Simulation summary

| compound | space group | theory | energy relative to the composition-weighted average of BiSbSe2Te and BiSbS2Te in their P2/m forms [meV per atom] |
|---|---|---|---|
| BiSbSeSTe | P2/m | LDA | -0.376 |